First-principles data

Q: What does HSE06-D3//r2SCAN+rVV10 give for SiMe2(NMe2)2 adsorbed on α-cristobalite SiO2(101) with 4.9 F per nm² (coverage 0.61 per nm², intact) (remark: not checked against measurements)?
A: The E_ad (negative values indicate attraction to the surface) is -0.50 eV.

Q: What does r2SCAN molecular dynamics give for the recoil ejection of Hf from the surface of initially bare amorphous HfO2, then modified (O replaced by 2 Br: 2.5 per nm²) (kick along the outward normal to the Hf atom, which has 3 Hf-O and 4 Hf-Br bonds to the surface and lies 1.62 Å below the highest atom, 1.19 nm² cell at 0 K) (remark: not checked against measurements; may be off, as the trajectory didn't conserve energy well; it passes close to another atom; a learned potential made the glass; from the kinematics of one elastic head-on hit from behind, so not a sputtering threshold)?
A: The minimum He ion energy needed to transfer the threshold recoil energy is 139 eV, the minimum Ne ion energy needed to transfer the threshold recoil energy is 32.7 eV, the minimum Ar ion energy needed to transfer the threshold recoil energy is 19.9 eV, the minimum Kr ion energy needed to transfer the threshold recoil energy is 13.7 eV, the minimum Xe ion energy needed to transfer the threshold recoil energy is 12.2 eV and the electron energy E_e required to produce the threshold recoil in a head-on elastic collision is 608 keV.